cubic Pd (palladium) in Fm-3m
functional: r2SCAN+rVV10
spin moment of Pd: 0.44 μB